At the r2SCAN with HSE06 band edges level, Ru on Si's site in zinc-blende GeSi [F-43m] (in the growth that favours it most, with chemical potentials relative to the elements of -1.7 eV for Ru and 0 eV for Si) (remark: not checked against measurements) shows a formation energy at the VBM for charge state 0 of 3.05 eV, a formation energy at the VBM for charge state -1 of 4.08 eV and a formation energy with the Fermi level at midgap of 3.05 eV.
According to a mean-field microkinetic model on optB88-vdW//rev-vdW-DF2 (worse than guessing on published processes), thermal atomic layer deposition of ruthenium on Ru(0001) from CpRu(CO)2CH3 followed by O2 and then NH3 (doses: 10 Pa for 2 s then 100 Pa for 10 s then 100 Pa for 10 s, with 5 s purges) (remark: this model missed its lab check; the model has no sink for the precursor's carbon, so any that stays limits growth; no growth of Ru, with solid RuO2 favoured; that may be false, as this functional puts deposition too far uphill) has a net per-cycle Ru growth at 100 °C of 0.00 atoms/nm² and a net per-cycle Ru growth at 200 °C of 0.00 atoms/nm².
At the LDA on r2SCAN geometries level, the γ-line for a rigid shift of 1/3[-1100] on the (0001) plane of hexagonal SiC [P63mc] (4H polytype, in the glide set, under 2% tensile biaxial strain in the plane) (remark: not checked against measurements) shows an unstable stacking fault energy γ_usf with relaxation only normal to the slip plane of 2771 mJ/m² and a generalized stacking fault energy (GSFE) at the end of the slip path, relaxed only normal to the fault plane of 19.8 mJ/m².
According to HSE06 hybrid DFT, vacancy-assisted diffusion of substitutional F on O sites in rutile GeO2 (path: the lowest for long-range travel along one line, charge +3) (remark: the pair may not be bound; not checked against measurements) has a migration barrier of 1.75 eV.
At the r2SCAN on r2SCAN+rVV10 geometries level, one H2O molecule in amorphous silicon oxycarbide with 9% C and no H (modelled as Si42C10O64) (at one cell's lowest site, centred 2.61 Å from the nearest atom of the undisturbed glass, closest contact H to O 2.09 Å) (remark: not checked against measurements; the glass is a bond-switching model; for the intact gas, which may also react with the glass) shows a solution energy E_sol (gas-phase reference, negative = bound) of -0.40 eV.
At the harmonic transition-state theory on r2SCAN+rVV10//rev-vdW-DF2 level, the reaction Ni(acac)* → Ni(CH3C(O)CHC(CH2)O)* + H* on Si-terminated NiSi2(111) (acac: acetylacetonate) (remark: the same calculation in rev-vdW-DF2 missed its lab check on barriers; the barrier may be far too high, as the path may not begin at the reactant's lowest pose) shows a log10(kf/s⁻¹) at 200 °C of 1.4, a log10(kf/s⁻¹) at 300 °C of 3.5, a log10(kf/s⁻¹) at 400 °C of 4.9 and a log₁₀(k_−1/s⁻¹), reverse step, per site with θ = 1 for each reacting adsorbate, T = 300 °C of 2.0.
At the r2SCAN+rVV10 level, a free-standing (-101) film of 12 cation layers cut from monoclinic (P21/c) HfO2 (bare) (remark: not checked against measurements) shows an average bond length of 2-fold coordinated surface O of 2.01 Å, an avg. Bader charge of surface O (CN = 2) of -1.27 e, an average bond length of 3-fold coordinated surface O of 2.11 Å and an avg. Bader charge of surface O (CN = 3) of -1.30 e.
At the transition-state theory on rev-vdW-DF2//r2SCAN+rVV10 level, the reaction [C5H7O2]* + HfCl4 → Cl* + [C5H7O2]HfCl3* at a full inhibitor layer of acetylacetone (enol) (bound by Hacac + OH* → C5H7O2* + H2O; 2.8 per nm²) on wurtzite-type CoO(0001) surface with a bridging OH coverage of 5.7 nm⁻² (model of the native oxide of Co) (1.40 nm² cell, gas at 10 Pa) (remark: not checked against measurements; from a constrained structure, not a true saddle; this method nearly closes the oxide's gap; with estimated vibrations) shows an activation energy of the reaction from the adsorbed state, from the local Arrhenius slope at 250 °C of 0.69 eV, a log10 k_fwd (k_fwd in s⁻¹, adsorbed reactant) at 250 °C of 6.4 and a log10 of the reaction probability per surface collision at 250 °C of 0.0.
At the r2SCAN+rVV10 level, the etch step *AlF2 + HF(g) → *AlF2-F + H (on 1 N) (HF splitting its H-F bond) on AlN(0001), with three F for every four top Al atoms (1.00 nm² cell) (remark: not checked against measurements; other bonds change too; the polar slab has an unscreened field; the product isn't quite the equation's) shows an E_rxn (product minus isolated reactants) of -1.30 eV.
At the a collision-limit estimate on ωB97M-V//PBE0-D3(BJ) level, the gas-phase reaction GaMe2Ph → GaMe2 + Ph (remark: not checked against measurements) shows a log10 k∞ (s⁻¹), upper bound, 200 °C of -21.2, a log10 k∞ (s⁻¹), upper bound, 300 °C of -14.1 and a log10 k∞ (s⁻¹), upper bound, 400 °C of -9.1.
At the r2SCAN-D4//PBE0-D3(BJ) level, the gas-phase reaction Sc(NiPr2)3 → Sc(NHiPr)(NiPr2)2 + propene (remark: not checked against measurements) shows an enthalpy change of the reaction at 298 K of 66.6 kJ mol⁻¹.
According to r2SCAN+rVV10, a surface Cl atom (bonded to In of the adsorbate; 2.6 Å above the adsorbate-free surface's top heavy atom) beside reacted InMe3 (split into C2H6ClIn (with Cl from the slab, with no bond to the surface) and CH3 (on Si)) on Si(100)-(2×1) with two Cl atoms per dimer, one at each end (coverage 0.85 per nm²) (remark: other products may be lower) has a Cl(surface)-In(adsorbate) bond distance of 2.40 Å.
At the HSE06 hybrid DFT level, interstitial Ar in MgO [Fm-3m] (with the pure elements as reservoirs) (remark: a lower state may be missing; not checked against measurements) shows a formation energy with the Fermi level at midgap of 12.55 eV, a favored charge state for the Fermi level at the gap center of 0.00 e and a formation energy at the VBM for charge state 0 of 12.55 eV.
At the r2SCAN+rVV10 level, the reaction SiH3Cl → SiH3* + Cl* on dried amorphous SiO2 surface exposing strained Si sites (free OH density 1.4 nm⁻²) (1.45 nm² cell) (remark: one patch of a glass that a learned potential made; the slab has a lower form) shows a d_Cl-Si (new bond, product state) of 2.03 Å and a d_Si-O (new bond, product state) of 1.62 Å.
According to LAK on r2SCAN geometries, an O atom (bonded to 2 In and 1 Ga; 2.68 Å from the defect) at an O vacancy holding one H (charge -1; as H on metal; the missing O was bonded to 2 In and 1 Ga; nearest metals Ga at 1.7 Å, In at 2.3 Å, In at 2.4 Å, Ga at 3.1 Å and In at 3.2 Å) in amorphous In-Ga oxide (In:Ga = 1:1) (remark: such values missed their lab check; a learned potential made the glass; metals trap two of the electrons, and in HSE06 such forms are almost never as stable as charge +1) has a C_Q (e²qQ/h) of ¹⁷O of 4.69 MHz.
At the r2SCAN+rVV10 level, an inhibitor layer of aniline (bound by aniline + OH* → C6H6N* + H2O) on wurtzite-phase ZnO(0001) hydroxylated to a coverage of 5.6 bridge-bonded OH per nm² (1.44 nm² cell) (remark: this method missed its lab check on layers' densities and losses; the full layer is unfavourable at 200 °C and 100 Pa) shows a reaction energy per molecule for raising the grafting density from 4.2 to 4.9 nm⁻² of 0.47 eV and a reaction energy per molecule for raising the grafting density from 4.9 to 5.5 nm⁻² of 1.36 eV.
At the optB88-vdW//r2SCAN+rVV10 level, the reaction O-H* + MoO2Br2 → O-MoO2Br* + HBr on amorphous MoO3 with 4.1 × 10¹⁴ OH/cm² (model of Mo native oxide) (1.46 nm² cell) (remark: not checked against measurements; one patch of a glass that a learned potential made) shows an energy of the separated products relative to the separated reactants of -0.01 eV.
At the ωB97M-V/SMD//B3LYP-D4 level, the aqueous oxidation of the Si-Si bond of SiH2(OH)-Si(OH)3 (a cluster model of silicon) by peracetic acid (3 further explicit waters, etchant at 1 mol/L, multistep oxidation) (remark: this method missed its lab check; the change with temperature is unreliable) shows an activation free energy at 80 °C (largest rise from the reactants or any earlier minimum) of 87.8 kJ mol⁻¹ and a per-bond log10 TST rate (rate in s⁻¹) for 1 M etchant at T = 80 °C of -0.1.
According to HSE06 on r2SCAN+rVV10 geometries, tetragonal (P42/nmc) ZrO2 (clamped to the polar phase's (111) plane at -3% biaxial strain, in its own lowest orientation) (remark: the same calculation in r2SCAN+rVV10 missed its lab check; the tetragonal cell is distorted, and is tetragonal only on average) has a relative energy with respect to the ferroelectric Pca2_1 film of -47.2 meV per formula unit.
According to PBEsol on r2SCAN+rVV10 geometries, a freestanding (101)-oriented tetragonal HfO2 (P42/nmc) thin film with a thickness of 6 cation layers (indexed on a 3.6 × 3.6 × 5.2 Å cell, bare, doped with 1 Ba for Hf and 1 O vacancy per 45 Å² cell, dopants in the second cation layer) (remark: not checked against measurements; the doped film is only metastable) has a solution energy (taking up rock-salt BaO and giving off monoclinic HfO2) of -0.081 eV per Ba and a dopant-induced shift in the vacuum-level step ΔE_vac (dopant side minus far side) of -0.54 eV.
According to harmonic transition-state theory on r2SCAN+rVV10//rev-vdW-DF2, SiCl2SiCl3(ads) → SiCl3(ads) + SiCl2(ads) on ScSi(010) (Sc/Si termination, cell axes c < a < b) (remark: the same calculation in rev-vdW-DF2 missed its lab check on barriers; a bond is so stretched that an adsorbate may be little more than its pieces; only an estimate, as no saddle converged; further bonds break past the saddle) has a log10(kf/s⁻¹) at 200 °C of 9.3, a log10(kf/s⁻¹) at 300 °C of 9.9 and a log10(kf/s⁻¹) at 400 °C of 10.4.
According to r2SCAN+rVV10, a shorted ferroelectric capacitor with P4mm BaTiO3(001) meeting the terminal Co plane of CoAl(001) at both interfaces (16 cation planes thick, ending in TiO2 below and BaO above, CsCl-type CoAl strained to fit the film, abrupt single-domain model, polarized away from the top interface, planes counted from the interface that the polarization points away from) (remark: not checked against measurements) has an out-of-plane polar cation–anion displacement in cation layer 13 of 0.09 Å, an out-of-plane polar cation–anion displacement in cation layer 14 of 0.11 Å, an out-of-plane polar cation–anion displacement in cation layer 15 of 0.09 Å and an out-of-plane polar cation–anion displacement in cation layer 16 of 0.10 Å.
According to LC-ωPBE-D3(BJ)/SMD//B3LYP-D4, Si–N bond cleavage by aqueous OH⁻ in the silicon nitride cluster model Si(NH2)3-NHSiF3 (3 further explicit waters, etchant at 1 mol/L, associative path) (remark: this method missed its lab check) has a G(reactant complex) − G(separated reactants) at 25 °C of 19.8 kJ mol⁻¹, a Gibbs free energy of the first transition state (Si-O bond formation and H transfer) relative to the separated reactants at 25 °C of 73.2 kJ mol⁻¹, a ΔGIM relative to the sum of the isolated reactants (adduct intermediate, T = 25 °C) of 35.6 kJ mol⁻¹, a relative free energy of TS2 at 25 °C (Si-N cleavage, separated reactants taken as zero) of 60.7 kJ mol⁻¹ and a ΔG of the product complex vs. separated reactants (25 °C) of -10.6 kJ mol⁻¹.
At the transition-state theory on optB88-vdW//r2SCAN+rVV10 level, Mo(CO)6 adsorbed on a full inhibitor layer of bis(dimethylamino)dimethylsilane (bound by SiMe2(NMe2)2 → SiC4H12N* + C2H6N*; 1.3 per nm²), less one molecule per cell, on bare W(110) (1.48 nm² cell) (remark: not checked against measurements; the adsorbed molecule has taken so much charge that it has all but reacted; with estimated vibrations) shows an Ea(molecular desorption, 250 °C) in the Arrhenius rate law of 4.34 eV, a log10[k_des,mol (s⁻¹)] at 150 °C of -32.2, a log10[k_des,mol (s⁻¹)] at 250 °C of -22.3 and a log10[k_des,mol (s⁻¹)] at 350 °C of -15.6.